Simulation summary

| Formula | Space group | Case | Method | Remark | Δρ$_{0}$,avg/c in the dilute limit [μΩ cm per at.%] |
|---|---|---|---|---|---|
| zirconium monosilicide | Cmcm, orthorhombic | Si monovacancy (VSi) | RPBE + defect scattering theory | not checked against measurements; may not be converged with the cell's size | 35.7 |